DFT results

We ran PBEsol on neutral C at an interstitial site (C_i) in tetragonal MnFe2Co2Ni7 (P-4m2, No. 115) (supercell of 48 atoms) and found that its density of states within about 0.4 eV of the Fermi energy is 0.875 states/eV per atom, its electron spin polarization in an energy window around E_F is -20.43 %, its total magnetization of the cell is 61.63 μ_B and its maximum spin magnetic moment on a single atom is 3.073 μ_B. When hexagonal Ta2Co3Sn (P63/mmc, No. 194) is calculated with PBEsol, the density of states within about 0.4 eV of the Fermi energy is 1.203 states/eV per atom, the G_H is 86.89 GPa, the Young's modulus (Voigt–Reuss–Hill average) is 231.9 GPa, the elastic modulus C11 is 363.3 GPa, the elastic modulus C12 is 151.7 GPa and the elastic modulus C13 is 169.2 GPa. When a neutral vacant Zr site (VZr) (site 2 of 2) in monoclinic Zr2TiRuN4 (P21/m, No. 11) (supercell of 32 atoms) is calculated with r²SCAN+rVV10, the density of states within about 0.4 eV of the Fermi energy is 0.246 states/eV per atom. When Re substituting for Fe (next to 8 Fe) in Fe3Al (Fm-3m) (1 in 24) is calculated with r²SCAN+rVV10, the density of states within about 0.4 eV of the Fermi energy is 0.813 states/eV per atom, the electron spin polarization in an energy window around E_F is -45.96 % and the maximum spin magnetic moment on a single atom is 2.743 μ_B. We ran HISS on orthorhombic W2MoReS8 (Imm2, No. 44) (remark: doubtful: the average over energy may be far from the value at the Fermi level itself, and can even change the other way) and found that its density of states within about 0.4 eV of the Fermi energy is 0.173 states/eV per atom. We ran vdW-DF-cx on Cl substituting for S (3-fold site) in LaCr6S8 (R-3) (1 in 16) and found that its density of states within about 0.4 eV of the Fermi energy is 0.400 states/eV per atom. When a Cl-on-O substitution (ClO) in cubic Ba2YbReO6 (Fm-3m, No. 225) (substituted fraction x = 1/24) is calculated with r²SCAN+SOC (remark: doubtful: the run may have ended in a false, metastable or unconverged electronic or spin state), the density of states within about 0.4 eV of the Fermi energy is 1.075 states/eV per atom. When a Zn-on-Ge substitution (ZnGe) (9-fold site) in hexagonal BaPd6Ge4 (P-6m2, No. 187) (substituted fraction x = 1/12) is calculated with PBEsol, the density of states within about 0.4 eV of the Fermi energy is 0.412 states/eV per atom. We ran r²SCAN+D3(BJ)-ATM on tetragonal Sc3Pd12Sn (P4/mmm, No. 123) and found that its density of states within about 0.4 eV of the Fermi energy is 0.571 states/eV per atom. We ran LDA on YScCu (P31m) and found that its density of states within about 0.4 eV of the Fermi energy is 0.905 states/eV per atom. We ran r2SCAN on Ba3SrMg4 (P4/mmm) and found that its density of states within about 0.4 eV of the Fermi energy is 0.929 states/eV per atom. We ran rev-vdW-DF2 on a Sn-on-Mg substitution (SnMg) (site 1 of 3) in monoclinic Ca6Mg5Al (C2/m, No. 12) (substituted fraction x = 1/10) and found that its density of states within about 0.4 eV of the Fermi energy is 0.704 states/eV per atom. We ran AM05 on a Cd-on-Al substitution (CdAl) (next to 6 Al and 8 Fe) in tetragonal Fe2NiAl3 (P4/mmm, No. 123) (substituted fraction x = 1/12) and found that its density of states within about 0.4 eV of the Fermi energy is 0.836 states/eV per atom, its electron spin polarization in an energy window around E_F is -40.35 %, its total magnetization of the cell is 4.48 μ_B and its maximum spin magnetic moment on a single atom is 0.604 μ_B. When an Ag-on-Mo substitution (Ag_Mo) in cubic TiV2Mo (F-43m, No. 216) (25% Ag substitution) is calculated with PBEsol, the density of states within about 0.4 eV of the Fermi energy is 1.322 states/eV per atom. When hexagonal Ti4GaC2S (P-6m2, No. 187) is calculated with HSE06, the density of states within about 0.4 eV of the Fermi energy is 0.243 states/eV per atom. We ran HSE06 on tetragonal La2InGe2 (P4/mbm, No. 127) and found that its density of states within about 0.4 eV of the Fermi energy is 0.381 states/eV per atom. When Zr2Ta3C5 (R-3m) is calculated with optB88-vdW, the density of states within about 0.4 eV of the Fermi energy is 0.283 states/eV per atom. When cubic TaW2Mo (F-43m, No. 216) is calculated with TM, the density of states within about 0.4 eV of the Fermi energy is 0.452 states/eV per atom. When a Si-on-As substitution (SiAs) (site 3 of 3) in tetragonal U2Cu2As3O (P4/nmm, No. 129) (8.33% Si substitution) is calculated with SOGGA, the density of states within about 0.4 eV of the Fermi energy is 1.337 states/eV per atom, the electron spin polarization in an energy window around E_F is 79.37 %, the total magnetization of the cell is 15.5 μ_B and the maximum spin magnetic moment on a single atom is 2.093 μ_B. When Ba substituting for La in LaPt2B (P3212) (1 in 9) is calculated with r2SCAN, the density of states within about 0.4 eV of the Fermi energy is 0.289 states/eV per atom. When cubic Ti6Ir7Al16 (Fm-3m, No. 225) is calculated with HSE06, the density of states within about 0.4 eV of the Fermi energy is 0.411 states/eV per atom. We ran LDA on Ta substituting for Cr in L12 CrPt3 (Pm-3m) (1 in 8) and found that its density of states within about 0.4 eV of the Fermi energy is 1.045 states/eV per atom, its electron spin polarization in an energy window around E_F is 61.04 % and its maximum spin magnetic moment on a single atom is 2.753 μ_B. We ran PBEsol on a neutral vacant Ca site (VCa) (16-fold site) in monoclinic Ca3Pd7Ag2 (C2/m, No. 12) (supercell of 36 atoms) (remark: doubtful: it relaxed to a cell whose proportions differ from the given one's by over 8%) and found that its density of states within about 0.4 eV of the Fermi energy is 0.491 states/eV per atom. When trigonal Mg3Y3PtPd2 (P31m, No. 157) is calculated with LDA, the density of states within about 0.4 eV of the Fermi energy is 0.729 states/eV per atom.